Calculated properties

Bi2 Se2 Sn1 Te2 [R3m, No. 160] ((0001) biaxial strain, ε∥ = +1.6%, ε⊥ = 0) was studied in GFN1-xTB (tight binding), where its lowest Γ-point phonon frequency excluding acoustic modes (imaginary reported as negative) equals 27.81 cm-1.
ordered Mg0.2Hg0.8Se0.2Te0.8 [Imm2, No. 44] was studied in DFT-r2SCAN, where its lowest Γ-point phonon frequency excluding acoustic modes (imaginary reported as negative) equals 12.00 cm-1.
MgCd2AsClI2 [Pm] was studied in DFT-PBEsol, where its lowest Γ-point phonon frequency excluding acoustic modes (imaginary reported as negative) equals 25.26 cm-1.
Within DFT-HSE06, Be2Cd3Se5 [R3m] is found to have a lowest Γ-point phonon frequency excluding acoustic modes (imaginary reported as negative) of 26.25 cm-1.
Within DFT-r2SCAN, ordered AuIn0.5Al0.5SSe [C2, No. 5] (ε_biax = -3% in the (010) plane) is found to have a lowest Γ-point phonon frequency excluding acoustic modes (imaginary reported as negative) of 17.05 cm-1, a relative permittivity εr (electronic contribution, averaged over directions) of 7.007 and an orientationally averaged refractive index in the long-wavelength limit of 2.647.
Ca1 In2 O4 [Cmcm, No. 63] (ε_biax = +1.5% in the (100) plane) was studied in DFT-PBEsol, where its lowest Γ-point phonon frequency excluding acoustic modes (imaginary reported as negative) equals 49.68 cm-1.
Within DFT-HSE06, BaSrTa2O6 [P4/mmm] is found to have a lowest Γ-point phonon frequency excluding acoustic modes (imaginary reported as negative) of 78.49 cm-1.
9R-BaRuO3 (+1.6% axial strain along [0001] at fixed cross-section) was studied in DFT-r2SCAN, where its lowest Γ-point phonon frequency excluding acoustic modes (imaginary reported as negative) equals 58.63 cm-1.
Within DFT-PBEsol, ordered Mg0.5Zn0.5Te [I-42d, No. 122] (ε_biax = -1% in the (110) plane) is found to have a lowest Γ-point phonon frequency excluding acoustic modes (imaginary reported as negative) of 49.22 cm-1.
Ba2 H5 Ir1 [I4mm, No. 107] was studied in SOGGA, where its lowest Γ-point phonon frequency excluding acoustic modes (imaginary reported as negative) equals 85.44 cm-1.
Within DFT-PBEsol, Ag1 Cu1 Mo6 [Pm-3, No. 200] is found to have a lowest Γ-point phonon frequency excluding acoustic modes (imaginary reported as negative) of 118.6 cm-1, a λe-ph of 0.578 and a mean free path of electrons at 300 K of 3.361 nm.
Within DFT-HSE06, Au1 Cu1 Lu2 [Fm-3m, No. 225] (with the lattice vectors of Y2CuAu) is found to have a lowest Γ-point phonon frequency excluding acoustic modes (imaginary reported as negative) of 48.35 cm-1.
Within DFT-r2SCAN, S2 Sn1 Zn1 [C2/m, No. 12] is found to have a lowest Γ-point phonon frequency excluding acoustic modes (imaginary reported as negative) of -143.6 cm-1.
Within rVV10, Nb1 S4 W1 [P2/m, No. 10] is found to have a lowest Γ-point phonon frequency excluding acoustic modes (imaginary reported as negative) of 55.76 cm-1.
PtAlSi [F-43m] was studied in DFT-PBEsol, where its lowest Γ-point phonon frequency excluding acoustic modes (imaginary reported as negative) equals 245.6 cm-1 and its mean free path of electrons at 300 K equals 10.55 nm.
MgPt [P4/mmm] was studied in DFT-r2SCAN, where its lowest Γ-point phonon frequency excluding acoustic modes (imaginary reported as negative) equals 238.8 cm-1.
Br4 Cs2 I2 Mn1 Sr1 [I4/mmm, No. 139] was studied in DFT-PBEsol, where its lowest Γ-point phonon frequency excluding acoustic modes (imaginary reported as negative) equals -27.99 cm-1.
Within DFT-PBEsol, Cu1 Mo4 Pt3 [Amm2, No. 38] is found to have a lowest Γ-point phonon frequency excluding acoustic modes (imaginary reported as negative) of 97.33 cm-1, a λe-ph of 0.405 and a mean free path of electrons at 300 K of 4.869 nm.
Ga1 La3 Mg2 [P-3m1, No. 164] (with the lattice vectors of La3In2Ga) was studied in DFT-PBEsol, where its lowest Γ-point phonon frequency excluding acoustic modes (imaginary reported as negative) equals 52.99 cm-1.
Within DFT (LDA), As1 Cs1 S1 Te1 [R3m, No. 160] is found to have a lowest Γ-point phonon frequency excluding acoustic modes (imaginary reported as negative) of 42.38 cm-1.
chalcopyrite CdSnAs2 [I-42d, No. 122] (under uniaxial strain of +2% in the [110] direction) was studied in PET-OMAD-S+D3(BJ) (machine-learned potential), where its lowest Γ-point phonon frequency excluding acoustic modes (imaginary reported as negative) equals 42.02 cm-1.
Within r2SCAN+D3(BJ), In1 Si1 Te3 [P-31m, No. 162] (under uniaxial strain of -2.4% in the [1-100] direction) is found to have a lowest Γ-point phonon frequency excluding acoustic modes (imaginary reported as negative) of 39.06 cm-1.
YAgOSe [R-3m] was studied in DFT-HSE06, where its lowest Γ-point phonon frequency excluding acoustic modes (imaginary reported as negative) equals 76.93 cm-1.
Within DFT-r2SCAN, ordered PbSnSeTe0.5S0.5 [Cm, No. 8] is found to have a lowest Γ-point phonon frequency excluding acoustic modes (imaginary reported as negative) of 24.89 cm-1.
Within DFT-PBEsol, ordered Sr2.5Ca0.5Ag2Zn [C2/m, No. 12] (at 8 GPa) is found to have a lowest Γ-point phonon frequency excluding acoustic modes (imaginary reported as negative) of 25.55 cm-1.
As1 Mg1 Na1 O4 [I-4, No. 82] was studied in MACE-MPA-0 (machine-learned potential), where its lowest Γ-point phonon frequency excluding acoustic modes (imaginary reported as negative) equals 136.9 cm-1.
Hf1 O6 Pb2 Sn1 [Imm2, No. 44] was studied in DFT-r2SCAN, where its lowest Γ-point phonon frequency excluding acoustic modes (imaginary reported as negative) equals -30.68 cm-1, its relative permittivity εr (electronic contribution, averaged over directions) equals 5.173 and its orientationally averaged refractive index in the long-wavelength limit equals 2.274.
Au2 K1 P1 Se4 [I222, No. 23] (at 1.5 GPa) was studied in HISS, where its lowest Γ-point phonon frequency excluding acoustic modes (imaginary reported as negative) equals 23.27 cm-1.
Mo2Si [I4/mcm] (+1.8% shear strain between [100] and [001]) was studied in DFT-r2SCAN, where its lowest Γ-point phonon frequency excluding acoustic modes (imaginary reported as negative) equals 141.7 cm-1.
ordered Hg0.5Mg0.5Se0.75Te0.25 [P-4m2, No. 115] (ε_biax = -1.6% in the (100) plane) was studied in DFT (LDA), where its lowest Γ-point phonon frequency excluding acoustic modes (imaginary reported as negative) equals 13.34 cm-1.
C1 Si13 [I-4m2, No. 119] (with the lattice vectors of Ge13C) was studied in PET-OMat-S (machine-learned potential), where its lowest Γ-point phonon frequency excluding acoustic modes (imaginary reported as negative) equals 44.67 cm-1.
C2 Co4 Cu1 Fe1 Sc2 [I4/mmm, No. 139] was studied in DFT-HSE06, where its lowest Γ-point phonon frequency excluding acoustic modes (imaginary reported as negative) equals 84.05 cm-1.